compound; symmetry; case; theory; remark; result
zircon-type lutetium vanadate; -; bromine at the oxygen position, on 1 of 24 sublattice sites; DFT-r2SCAN; -; "net spin moment of the cell 1 μB; largest spin moment on one atom 0.742 μB"
InGaAl2P4; I-42m; (100) surface, 11.1 Å film; DFT-PBEsol; -; ionization energy 5.38 eV
In3GaS4Te2; Cm; -; DFT-r2SCAN; -; "lattice constant a 13.72 Å; lattice constant b 4.024 Å; lattice constant c 11.91 Å"
lanthanum silver zinc germanide La2AgZn4Ge3; P-4m2, No. 115; neutral missing zinc atom (site 3 of 3), 30-atom supercell, referenced to the pure elements; optB88-vdW; doubtful: it includes the strain energy of another functional's geometry; defect formation energy 0.42 eV
YRuSn3 intermetallic; I4mm, No. 107; (100)-oriented surface, t_film = 9.3 Å; DFT-HSE06; -; theoretical band gap 0.00 eV
AgZn2Ga; P4/mmm; (110) surface, 9.6 Å film; DFT-PBEsol; doubtful; density of states within about 0.2 eV of the Fermi level 0.221 states/eV per atom
SrScPt2Zn intermetallic; I-4m2, No. 119; (100)-oriented surface, t_film = 10.4 Å; OFR2; -; density of states within about 0.2 eV of the Fermi level 0.445 states/eV per atom
cadmium zinc sulfide Cd2Zn5S7; R3m, No. 160; neutral missing cadmium atom (site 1 of 2), 42-atom supercell, referenced to the pure elements; r2SCAN+D4; doubtful: it includes the strain energy of another functional's geometry; defect formation energy 4.11 eV
VPd2Au2; I4/mmm; (110) surface, 3.9 Å film; MS-B86bl; -; density of states within about 0.2 eV of the Fermi level 0.872 states/eV per atom
CdHg2S3; Cmc21; -; DFT-r2SCAN; -; volume 25.8 Å³/atom
copper cadmium tin telluride Cu2CdSnTe4; I-42m, No. 121; iodine at the tellurium position, on 1 of 16 sublattice sites; DFT (LDA); doubtful: it includes the strain energy of another functional's geometry; substitution energy -0.02 eV
barium iridium bismuth oxide Ba2IrBiO6; P-1, No. 2; -; rev-vdW-DF2; -; theoretical band gap 0.00 eV
neodymium rhodium phosphide NdRh2P2; P4/nmm, No. 129; -; DFT-r2SCAN; -; "density of states within about 0.2 eV of the Fermi level 0.529 states/eV per atom; spin polarisation near the Fermi level 4.88 %; largest spin moment on one atom 3.127 μB"
NiIn3; P42/mnm; -; DFT-PBEsol; -; bulk modulus 73 GPa
WPt3CuAg; I4/mmm; -; DFT-PBEsol; -; energy of formation -0.15 eV/atom
HfTi2SiC4 (11-20); P3m1, No. 156; t_film = 8.4 Å; DFT-r2SCAN; -; surface energy 1.92 J/m2